## Nb6RuAl in Pm-3
r²SCAN results
average QTAIM atomic volume of Nb: 16.7 Å3
average QTAIM atomic volume of Ru: 21.4 Å3
average QTAIM atomic volume of Al: 15.4 Å3

## Li2Al(CO3)(PO4) in P21/m
r²SCAN results
average QTAIM atomic volume of Li: 3.4 Å3
average QTAIM atomic volume of Al: 3.2 Å3
average QTAIM atomic volume of C: 3.4 Å3
average QTAIM atomic volume of P: 2.6 Å3
average QTAIM atomic volume of O: 15.6 Å3

## SrRhZn in Pnma
r²SCAN results
average QTAIM atomic volume of Sr: 18.5 Å3
average QTAIM atomic volume of Rh: 26.6 Å3
average QTAIM atomic volume of Zn: 18.1 Å3

## C12H10Cl2HgN2O4 in P-1
r²SCAN+rVV10 results
average QTAIM atomic volume of N: 13.4 Å3
average QTAIM atomic volume of H: 5.0 Å3
average QTAIM atomic volume of Hg: 19.1 Å3
average QTAIM atomic volume of C: 9.3 Å3
average QTAIM atomic volume of O: 17.6 Å3
average QTAIM atomic volume of Cl: 29.3 Å3

## K3PrBi2Se6 in C2/m
r²SCAN+rVV10 results
average QTAIM atomic volume of K: 21.5 Å3
average QTAIM atomic volume of Pr: 21.0 Å3
average QTAIM atomic volume of Bi: 23.9 Å3
average QTAIM atomic volume of Se: 38.4 Å3

## NaNpTe2O8 in P-1
r²SCAN results
average QTAIM atomic volume of Na: 9.1 Å3
average QTAIM atomic volume of Np: 13.7 Å3
average QTAIM atomic volume of Te: 18.1 Å3
average QTAIM atomic volume of O: 16.1 Å3

## NaYbMo2O8 in I-4
r²SCAN results
average QTAIM atomic volume of Na: 7.8 Å3
average QTAIM atomic volume of Yb: 12.0 Å3
average QTAIM atomic volume of Mo: 9.5 Å3
average QTAIM atomic volume of O: 13.6 Å3

## scheelite RaMoO4
r²SCAN results
average QTAIM atomic volume of Ra: 27.8 Å3
average QTAIM atomic volume of Mo: 10.8 Å3
average QTAIM atomic volume of O: 17.2 Å3

## La2Pd4CuP3 in P-4m2
r²SCAN results
average QTAIM atomic volume of La: 20.5 Å3
average QTAIM atomic volume of Pd: 17.8 Å3
average QTAIM atomic volume of Cu: 13.2 Å3
average QTAIM atomic volume of P: 17.8 Å3

## Sr2ZnGe2Si in P63/mmc
r²SCAN results
average QTAIM atomic volume of Sr: 19.8 Å3
average QTAIM atomic volume of Zn: 19.9 Å3
average QTAIM atomic volume of Ge: 28.6 Å3
average QTAIM atomic volume of Si: 30.1 Å3

## Hg2PdF4 in Immm
r²SCAN+rVV10 results
average QTAIM atomic volume of Hg: 23.5 Å3
average QTAIM atomic volume of Pd: 21.0 Å3
average QTAIM atomic volume of F: 13.1 Å3

## C11H13BrN2O2S2 in P-1
r²SCAN+rVV10 results
average QTAIM atomic volume of C: 9.6 Å3
average QTAIM atomic volume of H: 6.0 Å3
average QTAIM atomic volume of O: 13.8 Å3
average QTAIM atomic volume of N: 13.2 Å3
average QTAIM atomic volume of S: 27.7 Å3
average QTAIM atomic volume of Br: 34.2 Å3